First-principles data

PET-OMat-S (machine-learned potential) run on Nb3NiZn (space group I4mm, #107), (110) slab, 9.3 Å thick finished: specific surface energy = 1.73 J/m²
MACE-MPA-0 (machine-learned potential) run on Pd2TeS3 (space group P21, #4) finished: incompressibility = 82 GPa
SCAN run on CsCl-type SrCd finished: density of states within about 0.4 eV of the Fermi energy = 0.687 states/eV per atom
PBEsol+U run on TiO (titanium monoxide) (space group P-6m2, #187), (11-20) slab, 5.6 Å thick finished: work function Φ = 3.96 eV; vs expt.: TiO (phase not stated): work function = 4.7 eV (photoemission spectroscopy)
HSE06 run on Cd3SSeTe (space group P3m1) finished: theoretical Eg^dir = 0.815 eV
r2SCAN run on Zr2W2C3 (space group R3m), P substituting for C (site 2 of 3), 1 in 12 finished: density of states within about 0.4 eV of the Fermi energy = 0.395 states/eV per atom
PBE run on SnHfO3 (space group R-3, #148), two-dimensional crystal, layer count 1 finished: E_vac − E_CBM = 1.80 eV
PBEsol run on CoFe, (110)-oriented slab, thickness ≈ 12 Å, Ti substituted for the outermost Fe finished: density of states within about 0.2 eV of the Fermi energy = 0.917 states/eV per atom, spin polarisation near the Fermi level = -32.73 %, largest local spin magnetic moment μ_spin = 2.582 μ_B
PBE+D3(BJ) run on AlBP2 (space group Imm2) finished: volumetric mass density = 2.345 g/cm3, mean nearest-neighbor separation = 2.059 Å, unit cell dimension a = 3.305 Å, b lattice parameter = 30.02 Å, cell parameter along the c axis = 5.696 Å, ⟨dNN⟩ for P = 2.009 Å
PBE+D3(BJ) run on α-gold monoselenide (space group C2/m, #12), two-dimensional crystal, 2-layer slab finished: mean nearest-neighbor separation = 2.477 Å, vertical distance between the top and bottom atoms = 13.36 Å, average layer-to-layer distance = 8.235 Å
r²SCAN+D3(BJ) run on PdPtSTe (space group R3m, #160), two-dimensional crystal, 2-layer slab finished: density of states within about 0.2 eV of the Fermi energy = 0.511 states/eV per atom
LDA run on rutile vanadium dioxide finished: magnetic moment per atom = 0.33 μB per atom
MACE-MPA-0 (machine-learned potential) run on NaLiCu2TiSe4 (space group P-42m, #111) finished: V/N = 24.3 A^3/atom
MACE-MPA-0 (machine-learned potential) run on Hf4AlNbC6 (space group C2, #5) finished: speed of sound (shear waves, polycrystal) = 3.896 km/s, ΘD (elastic) = 561.0 K
PBE run on CuBiOTe (space group P4/nmm, #129), nitrogen-on-oxygen substitution, 1 out of 8 finished: density of states within about 0.4 eV of the Fermi energy = 0.176 states/eV per atom
r2SCAN run on Ge3Si3N8 (space group Imm2, #44), neutral nitrogen monovacancy (site 1 of 4), 28-atom simulation cell, with respect to the elemental phases finished: energy of formation = 4.45 eV
LDA (VWN) run on YCl3 (space group C2/m), sheet, 2 layers (remark: doubtful) finished: reciprocal of the direction-averaged inverse hole effective mass = 4.385 m0
rVV10 run on Ni2PAs (space group P-6m2, #187), (11-20) slab, 8.7 Å thick finished: density of states within about 0.2 eV of the Fermi energy = 0.552 states/eV per atom
LDA run on Co2B (dicobalt boride) (space group I4/mcm, #140), (101) slab, 4.8 Å thick finished: density of states within about 0.2 eV of the Fermi energy = 1.274 states/eV per atom, spin polarisation near the Fermi level = -69.46 %, largest local spin magnetic moment μ_spin = 1.075 μ_B
MS2 run on Pt2Pd2Se4Te3S, two-dimensional crystal (remark: doubtful: it includes the strain energy of another functional's geometry) finished: ΔEf = -0.20 eV per atom
r2SCAN run on HfZr3O8 (space group Immm, #71), (010) slab, 6.9 Å thick finished: E_vac − E_CBM = 3.27 eV
PBEsol run on CuZn (space group R-3m), (11-20) surface, 7.8 Å film finished: theoretical bandgap = 0.00 eV; vs expt.: bulk CuZn (Pm-3m): band gap = 0 eV (metallic, no gap)
PBE+D3(BJ) run on Si2CGe (space group Pmn21, #31), gallium-on-silicon substitution (4-fold site), 1 out of 16 finished: density of states within about 0.4 eV of the Fermi energy = 0.155 states/eV per atom
PBE run on GdTl3 (space group Pm-3m, #221), (111) slab, 5.5 Å thick finished: magnetic moment per atom = 1.76 μB per atom